Simulation summary

Task: estimate the rev-vdW-DF2//r2SCAN+rVV10 result for tetrakis(dimethylamido)hafnium adsorbed on a full inhibitor layer of thiophene (bound by thiophene → C4H4S*; 2.5 per nm²), less one molecule per cell, on clean Ru(0001) (A = 1.57 nm² per cell) (remark: not checked against measurements).
Answer: molecular adsorption energy (negative if bound) -1.18 eV

Q: What does HSE06-D3(BJ)//r2SCAN+rVV10 give for bis(cyclopentadienyl)dimethylhafnium adsorbed on Cu2O(100) with 5.6 bridging OH per nm² (a model of copper's native oxide) (1.43 nm² cell) (remark: not checked against measurements)?
A: The molecular adsorption energy (negative if bound) is -1.11 eV.

Q: What does ωB97M-V//r2SCAN+rVV10 give for tetrakis(ethylmethylamido)hafnium adsorbed on a full inhibitor layer of acetic acid (bound by AcOH + OH* → C2H3O2* + H2O; 3.4 per nm²) on amorphous SiO2 with 4.1×10¹⁴ OH/cm² (A = 1.45 nm² per cell) (remark: not checked against measurements; one patch of a glass that a learned potential made; the slab has a lower form)?
A: The molecular adsorption energy (negative if bound) is -1.09 eV.

Task: estimate the optB88-vdW//r2SCAN+rVV10 result for tricarbonyl(cycloheptatriene)molybdenum adsorbed on a full inhibitor layer of ethanol (bound by EtOH + OH* → C2H5O* + H2O; 5.4 per nm²), less one molecule per cell, on amorphous Al2O3 with 7.2×10¹⁴ OH/cm² (A = 1.11 nm² per cell) (remark: not checked against measurements; one patch of a glass that a learned potential made; the slab has a lower form).
Answer: molecular adsorption energy (negative if bound) -1.17 eV

Task: estimate the ωB97M-V//r2SCAN+rVV10 result for bis(ethylcyclopentadienyl)ruthenium adsorbed on a full inhibitor layer of trimethoxy(propyl)silane (bound by Si(nPr)(OMe)3 + H* → SiC5H13O2* + CH4O; 1.6 per nm²), less one molecule per cell, on amorphous Ta2O5 with 4.7×10¹⁴ OH/cm² (A = 1.27 nm² per cell) (remark: not checked against measurements; one patch of a glass that a learned potential made; the slab has a lower form).
Answer: molecular adsorption energy (negative if bound) -1.20 eV

Task: estimate the r2SCAN+rVV10 result for tetrakis(dimethylamido)hafnium adsorbed on a full inhibitor layer of butylamine (bound by BuNH2 → C4H10N* + ½ H2; 6.1 per nm²) on clean Cu(111) (A = 1.48 nm² per cell) (remark: not checked against measurements).
Answer: molecular adsorption energy (negative if bound) -0.48 eV

Q: What does r2SCAN+rVV10 give for MoCl5 adsorbed on a full inhibitor layer of methanesulfonic acid (bound by MeSO3H → CH3SO3* + ½ H2; 5.9 per nm²) on bare Mo(110) (1.54 nm² cell) (remark: not checked against measurements; the adsorbed precursor is ionized, so this holds only at about one per cell)?
A: The molecular adsorption energy (negative if bound) is -1.52 eV.

Q: What does r2SCAN+rVV10 give for tetrakis(dimethylamido)hafnium adsorbed on a full inhibitor layer of aniline (bound by aniline + OH* → C6H6N* + H2O; 3.6 per nm²) on Co native oxide surface model: wurtzite CoO(0001), 5.7 OH/nm², all bridging (A = 1.40 nm² per cell) (remark: not checked against measurements)?
A: The molecular adsorption energy (negative if bound) is -0.81 eV.

Q: What does r2SCAN+rVV10 give for bis(ethylcyclopentadienyl)ruthenium adsorbed on a full inhibitor layer of trimethoxy(propyl)silane (bound by Si(nPr)(OMe)3 + H* → SiC5H13O2* + CH4O; 2.3 per nm²), less one molecule per cell, on hydroxylated monoclinic ZrO2(-111), with 4.5 bridging OH per nm² (1.33 nm² cell) (remark: not checked against measurements)?
A: The molecular adsorption energy (negative if bound) is -1.19 eV.

Task: estimate the rev-vdW-DF2//r2SCAN+rVV10 result for tricarbonyl(trimethylenemethane)ruthenium adsorbed on a full inhibitor layer of pyridine (bound by pyridine → C5H4N* + ½ H2; 4.5 per nm²), less one molecule per cell, on bare TiN(100) (1.78 nm² cell) (remark: not checked against measurements).
Answer: molecular adsorption energy (negative if bound) -0.39 eV

Q: What does optB88-vdW//r2SCAN+rVV10 give for tetrakis(dimethylamido)hafnium adsorbed on a full inhibitor layer of pivalic acid (bound by tBuCOOH + OH* → C5H9O2* + H2O; 3.3 per nm²), less one molecule per cell, on amorphous HfO2 with 6.7×10¹⁴ OH/cm² (A = 1.19 nm² per cell) (remark: not checked against measurements; one patch of a glass that a learned potential made)?
A: The molecular adsorption energy (negative if bound) is -1.36 eV.

Task: estimate the optB88-vdW//r2SCAN+rVV10 result for tris(acetylacetonato)ruthenium adsorbed on a-Si3N4 with an areal density of 4.3 per nm² for NH2 and 4.3 per nm² for NH (A = 2.33 nm² per cell) (remark: not checked against measurements; one patch of a glass that a learned potential made; the slab has a lower form).
Answer: molecular adsorption energy (negative if bound) -1.36 eV

Task: estimate the optB88-vdW//r2SCAN+rVV10 result for bis(ethylcyclopentadienyl)ruthenium adsorbed on a full inhibitor layer of (dimethylamino)trimethylsilane (bound by SiMe3(NMe2) → SiC5H14N* + ½ H2; 2.0 per nm²), less one molecule per cell, on clean Co(0001) (A = 1.47 nm² per cell) (remark: not checked against measurements).
Answer: molecular adsorption energy (negative if bound) -1.50 eV

Task: estimate the r2SCAN+rVV10 result for HfCl4 adsorbed on a full inhibitor layer of pyridine (bound by pyridine + H* → C5H6N*; 1.4 per nm²), less one molecule per cell, on amorphous TiO2 with 4.1×10¹⁴ OH/cm² (A = 1.46 nm² per cell) (remark: not checked against measurements; one patch of a glass that a learned potential made).
Answer: molecular adsorption energy (negative if bound) -2.40 eV

Task: estimate the optB88-vdW//r2SCAN+rVV10 result for bis(tert-butylimido)bis(dimethylamido)molybdenum adsorbed on native oxide of molybdenum, modeled as amorphous MoO3 with 4.1 OH per nm² (A = 1.46 nm² per cell) (remark: not checked against measurements; an electron probably moves on adsorption; its electronic state is in doubt; one patch of a glass that a learned potential made; the adsorbed molecule is an ion).
Answer: molecular adsorption energy (negative if bound) -1.75 eV

Q: What does ωB97M-V//r2SCAN+rVV10 give for HfCl4 adsorbed on a full inhibitor layer of bis(dimethylamino)dimethylsilane (bound by SiMe2(NMe2)2 + 2 H* → SiC4H13N* + C2H7N; 2.0 per nm²) on amorphous WO3 with 4.1 OH/nm² (model of the native oxide on W) (A = 1.46 nm² per cell) (remark: not checked against measurements; one patch of a glass that a learned potential made; other bonds change too)?
A: The molecular adsorption energy (negative if bound) is -1.48 eV.

Task: estimate the optB88-vdW//r2SCAN+rVV10 result for HfCl4 adsorbed on a full inhibitor layer of butylphosphonic acid (bound by BuPO3H2 + H* → PC4H10O3* + H2; 5.1 per nm²) on H-terminated Si(100)-(2×1), one H per surface dimer atom (A = 1.18 nm² per cell) (remark: not checked against measurements).
Answer: molecular adsorption energy (negative if bound) -0.57 eV

Task: estimate the r2SCAN+rVV10 result for triisobutylaluminium adsorbed on bare W(110) (1.48 nm² cell).
Answer: molecular adsorption energy (negative if bound) -3.10 eV